r²SCAN+rVV10 run on monoclinic (P21/c) ZrO2 with Sr on 6.25% of the cation sites and Nb on 12.5% of the cation sites, stress-free, one quasi-random Zr26Nb4Sr2O64 cell finished: monoclinic angle β = 98.9 degrees, volume per cation = 35.18 Å^3